Formula, Symmetry, Case, Theory, Remark, Result
polar orthorhombic (Pca21) Hf0.5Zr0.5O2 with Sc on 6.25% of the cation sites and compensating vacancies on 1.56% of the O sites, -, "(111) film at -1% biaxial strain, one quasi-random Hf15Zr15Sc2O63 cell, lowest unconstrained path found for polarization reversal in 32 formula units", HSE06 on r²SCAN+rVV10 geometries, not checked against measurements, polarization reversal barrier 24.2 meV per formula unit
"RuO4/hydroxylated m-ZrO2(-111), bridging OH density 4.5 nm⁻²", -, "coverage 0.75 per nm², intact", r²SCAN+rVV10, a bond of the surface opens, net atoms-in-molecules (Bader) charge on the adsorbate -0.38 e; vacuum level shift ΔE_vac due to adsorption 0.45 eV
ferromagnetic Ni(111) with one Ni atom at a depth of 2.0 Å replaced by Si, -, -, RPBE on rescaled rev-vdW-DF2 geometries, the same calculation in rev-vdW-DF2 missed its lab check on pure metals, substitution energy of Si for Ni relative to solid Si and ferromagnetic bulk Ni -1.51 eV; energy of segregation from the corresponding site 4.0 Å deep to this site (negative if favorable) -0.06 eV
hafnon (hafnium silicate), -, "N-vacancy pair (NO–VO), charge 0, spin 1/2, about Cs symmetry, nucleus: O with 1 Si at 1.63 Å and 2 Hf at 2.14 to 2.22 Å, 3.5 Å from the atom with the most spin, mean of 2 alike", r²SCAN on HSE06 geometries, this charge is never the stable one; in a test radical the isotropic part was over 25% off the all-electron value, "¹⁷O isotropic hyperfine coupling constant -8.79 MHz; oxygen-17 anisotropic hyperfine constant b, defined by A∥ = a + 2b -3.04 MHz"
gaseous GeCl2(OH)⁻, -, "singlet, anion of: dichloro(hydroxo)germanium", ωB97X-D3(BJ), -, central atom–ligand distance d(Ge–Cl) 2.335 Å; R_Ge–O 1.829 Å; Cl–Ge–Cl interatomic angle 95 deg; chlorine–germanium–oxygen angle 96 deg
InGaZnO4 in the amorphous state, -, "Ga atom (bonded to 5 O at 1.86 to 2.11 Å), defect-free, quenched sample 6", LAK on r²SCAN geometries, such values missed their lab check; a learned potential made the glass, ⁷¹Ga C_Q 22.0 MHz
In-Ga-O in the amorphous phase (In:Ga at. ratio 1:1), -, O atom (of those within 4 Å) whose 1s level changes most at an O vacancy (charge 0), r2SCAN meta-GGA, such values missed their lab check; a learned potential made the glass; some sites may ionize in a larger cell; some sites aren't minima in HSE06; some sites include a lasting rearrangement of the glass, "absolute value of C_Q(¹⁷O), averaged over 16 sites 4.20 MHz; ¹⁷O NMR quadrupolar coupling magnitude abs(C_Q), lowest of 16 sites 1.58 MHz; largest absolute ¹⁷O NQCC (C_Q) of 16 oxygen sites 5.87 MHz; 1σ variation over 16 sites in the unsigned ¹⁷O NMR quadrupolar coupling C_Q 1.44 MHz"
WC, P-6m2, "free-standing 1.77 nm thick (10-10) film, 14 atomic layers, unlike faces with the top one C-terminated", PBEsol on rescaled r²SCAN geometries, functionals differ widely on its moments, DOS at EF 0.320 states/(eV atom)
Ga-Zn-O in the amorphous phase (Ga:Zn at. ratio 1:5), -, "O atom (bonded to 1 Ga and 3 Zn; 3.00 Å from the defect) at interstitial H (charge -1; as H on metal; nearest metals Zn at 1.6 Å, Zn at 1.8 Å, Zn at 1.9 Å, Zn at 3.3 Å and Zn at 3.4 Å)", HSE06 on r²SCAN geometries, such values missed their lab check; a learned potential made the glass; usually not the lowest form at this charge, C_Q(¹⁷O) -2.94 MHz
polar orthorhombic (Pca21) ZrO2 with Cr on 12.5% of the cation sites and compensating vacancies on 3.12% of the O sites, -, "stress-free, one quasi-random Zr28Cr4O62 cell, uniform polarization reversal with oxygen crossing the cation planes, through Pbcm", HSE06 on r²SCAN+rVV10 geometries, includes an atom's hop to another site, theoretical electronic band gap (at the transition state) 3.70 eV
YAG garnet, -, "C replacing Al (CAl), on the 24d site with 4 O neighbours at a mean 1.77 Å, in the growth that favours it most, with chemical potentials relative to the elements of 0 eV for C and -4.81 eV for Al", r²SCAN with HSE06 band edges, not checked against measurements, "formation energy (charge +1, Fermi level at VBM) -1.47 eV; formation energy (charge 0, Fermi level at VBM) 3.79 eV; formation energy (charge -1, Fermi level at VBM) 8.48 eV; defect formation energy at mid-gap 1.66 eV"
aqueous [CrCl(OH)(H2O)4]⁺ ion, -, "octahedral, quartet", B3LYP-D4/C-PCM with no outer waters, -, highest ν_harm 3804 cm⁻¹